Calculated properties

formula  system  theory  remark  s-projected atomic spin population (PAW sphere) [electrons]
am-InGaZnO₄  H atom (neighbours Zn at 1.61 Å (which has 4 O), In at 1.98 Å (4 O); nearest O at 2.42 and 2.44 Å) with the most spin in its sphere at interstitial H (charge 0; as H on metal; nearest metals Zn at 1.6 Å, In at 2.0 Å, Zn at 2.5 Å, Zn at 2.7 Å and Ga at 3.0 Å)  r²SCAN  a learned potential made the glass; the structure isn't a minimum in HSE06; this form is never the stable one in HSE06  0.125